Computed values

PBEsol gives LiN2V [No. 122] a lowest optical phonon at the zone centre (negative if imaginary) of 266.3 cm⁻¹, a mean electronic relative permittivity of 9.454, a long-wavelength refractive index (mean over directions) of 3.075 and a birefringence (extraordinary less ordinary index) of 0.471. r2SCAN+D3(BJ) gives rubidium hexachlorozirconate (Rb2ZrCl6) [No. 148] (biaxially strained by +1.2% in the (11-20) plane) a lowest optical phonon at the zone centre (negative if imaginary) of 14.82 cm⁻¹. LDA predicts that AlHfRh2 [No. 225] has a lowest optical phonon at the zone centre (negative if imaginary) of 158.2 cm⁻¹. PBEsol gives SrYAl4 [F-43m] a lowest optical phonon at the zone centre (negative if imaginary) of 140.0 cm⁻¹. LDA gives alpha-lithium boronitride (P = 15 GPa) a lowest optical phonon at the zone centre (negative if imaginary) of 61.30 cm⁻¹. rVV10 predicts that Mo2SSe2Te [No. 6] (biaxially strained by -2% in the (001) plane) has a lowest optical phonon at the zone centre (negative if imaginary) of 103.0 cm⁻¹. HSE06 predicts that alpha-diplatinum silicide (biaxially strained by +2.4% in the (100) plane) has a lowest optical phonon at the zone centre (negative if imaginary) of 125.1 cm⁻¹. MACE-MPA-0 (machine-learned potential) predicts that MgYIr2Ga2 [P-3m1] (+2% biaxial strain in the (0001) plane, other dimensions held) has a lowest optical phonon at the zone centre (negative if imaginary) of 53.75 cm⁻¹. r2SCAN+rVV10 predicts that Ni4S3Te [No. 6] (uniaxial [100] strain of +0.75%) has a lowest optical phonon at the zone centre (negative if imaginary) of 73.73 cm⁻¹. r²SCAN predicts that chalcopyrite copper gallium ditelluride (uniaxial [001] strain of +1.5%) has a lowest optical phonon at the zone centre (negative if imaginary) of 60.20 cm⁻¹. rVV10 predicts that Mo2NbSe8V [No. 25] has a lowest optical phonon at the zone centre (negative if imaginary) of 21.01 cm⁻¹. r2SCAN+D3(BJ) predicts that NiTe [R-3m] (-1% uniaxial strain along [1-100]) has a lowest optical phonon at the zone centre (negative if imaginary) of 82.12 cm⁻¹.